Computed values

PBEsol+D3(BJ) predicts that ordered W0.5Mo0.5Te2 (space group P-6m2, No. 187) has an electron band mass of 0.36 m0.
DFT (PBEsol) gives Sn4Cu4PdAu3 (space group Amm2, No. 38) (-1.5% uniaxial strain parallel to [100]) a longest Sn bond length in the first coordination shell of 2.910 angstrom and a mean transverse normal strain of 0.434 %.
MS2 predicts that Al6Cu2Co (space group I4/mmm, No. 139) (at a pressure of 3 GPa) has a calculated bandgap energy of 0.0 eV.
DFT (PBEsol) gives YAlN2 (space group P3m1) an electron band mass of 0.31 m0.
DFT (PBE) predicts that CrWB8 (space group C2/m, No. 12) (biaxial ε∥ = -1.5%, (100) plane) has a longest W bond length in the first coordination shell of 2.287 angstrom and a strain perpendicular to the (100) plane of 0.686 %.
MACE-MPA-0 (machine-learned potential) predicts that NiPtFeCr (space group Pmm2, No. 25) ((100) biaxial strain, ε∥ = +1.5%, ε⊥ = 0) has an E_strain of 6.829 meV/atom and a mean in-plane stress (negative in compression) of 5.501 GPa.
r2SCAN+D3(BJ) gives ordered Mg0.25Zn0.75O (space group Amm2, No. 38) (-2.4% uniaxial strain parallel to [010]) an atomic volume of 12 Å³/atom.
PET-OMAD-S (machine-learned potential) gives AlScP2 (space group R-3m, No. 166) an elastic stiffness coefficient c44 of 48.51 GPa, a VRH Poisson's ratio of 0.289, a longitudinal wave velocity of the polycrystalline aggregate of 7.266 km s⁻¹, a polycrystalline transverse sound velocity of 3.955 km s⁻¹ and a ΘD (elastic) of 509.9 K.
DFT (PBEsol) predicts that lutetium chromite (LuCrO3) (space group R-3c, No. 167) has a magnetic moment of 0.0 μ_B/atom.
DFT (PBEsol) predicts that Mo3TiN4 (space group P-6m2, No. 187) (+1.6% uniaxial strain parallel to [11-20]) has a c-axis lattice parameter of 11.19 angstrom, a density ρ of 8.287 g/cm^3, a mean nearest-neighbour (NN) spacing of 2.130 angstrom, a smallest first-neighbour distance of molybdenum of 2.117 angstrom, a longest Mo bond length in the first coordination shell of 2.221 angstrom and a mean transverse normal strain of -0.364 %.
r2SCAN meta-GGA gives Hg2Cd5SeTe6 (space group Imm2, No. 44) an atomic volume of 34 Å³/atom.
DFT-LDA predicts that iridium(IV) oxide (IrO2) (space group Fm-3m, No. 225) (keeping the HfO2 lattice) has a N(E) within ~0.2 eV of EF of 0.474 states/eV per atom, a ⟨vF⟩ of 4.613 10⁵ m/s and a maximum local spin moment of 0.000 μ_B.
optB86b-vdW gives NbTaCN (space group P3m1, No. 156) an enthalpy of formation of -0.4 eV per atom.
RPBE predicts that B31 nickel monosilicide has a N(E) within ~0.2 eV of EF of 0.291 states/eV per atom.
SevenNet-l3i5 (machine-learned potential) gives MnCdSeTe (space group Cm, No. 8) an enthalpy of formation of -0.4 eV per atom.
r2SCAN meta-GGA predicts that rock salt lanthanum monoselenide (remark: without LO-TO splitting) has a highest phonon wavenumber at q = 0 (without LO–TO splitting) of 181 1/cm.